Calculations on TlV5S8 (Cm) with r²SCAN yield a linear pressure coefficient of Eg of -6.5 meV/GPa, a calculated band gap volume deformation potential of 0.43 eV, a calculated rate of change of the minimum vertical gap with the natural logarithm of volume of -0.31 eV, a logarithmic volume derivative of the magnetic moment of 0.47 and a B of 65.2 GPa.
With r²SCAN+rVV10, we obtain for KPaPd2Sb2 (P-3m1) a Bader partial charge averaged over K sites of 0.77 e, a Bader partial charge averaged over Pa sites of 1.80 e, a Bader partial charge averaged over Pd sites of -0.77 e and a Bader partial charge averaged over Sb sites of -0.51 e.
With r²SCAN, we obtain for Sc2FePt (P4/mmm) a saturation magnetisation μ_0M_s of 0.23 T and a spin polarisation at the Fermi level of -43 %.
With r²SCAN, we obtain for HfRu2IrB (P4/mmm) an Ir–B nearest-neighbor distance of 2.04 angstrom, a Ru–B nearest-neighbor distance of 2.06 angstrom and a Hf–Ru nearest-neighbor distance of 2.89 angstrom.
Calculations on ScHfRuRh (P4mm) with r²SCAN yield a C11 of 297 GPa, a C12 of 129 GPa, a C13 of 101 GPa, a C33 of 305 GPa, a C44 of 68.8 GPa and a C66 of 72.2 GPa.
Calculations on SrAg3In4 (P4/mmm) with r²SCAN yield a silver 4d occupation number per atom of 9.8, a silver 4d band centre (filled states only, Fermi level at zero) of -5.21 eV, an indium 5s occupation number per atom of 1.3, an indium 5s band centre (filled states only, Fermi level at zero) of -5.36 eV, an indium 5p occupation number per atom of 2.2 and an indium 5p band centre (filled states only, Fermi level at zero) of -2.93 eV.
With r²SCAN, we obtain for LiEuP4O12 (C2/c) an electric field gradient Vzz at Li of -0.143 ×10²¹ V/m², a Li-site field-gradient asymmetry parameter of 0.34, a modulus of the lithium nuclear quadrupole coupling e²Qq/h of 0.138 MHz and a maximum lithium nuclear quadrupole resonance (NQR) frequency of 0.070 MHz.
Calculations on ZnCoPu2O8 (Cmmm) with r²SCAN+U shifted to the HSE06 gap yield a static index of refraction (electronic only) of 2.69, an optical dielectric constant of 7.22, a zero-frequency electronic birefringence Δn(0) of 0.929, a Δn at 589 nm of 0.898, an E_onset (direct absorption, α = 1/μm) of 1.99 eV and a calculated absorption onset energy minus bandgap of 0.10 eV.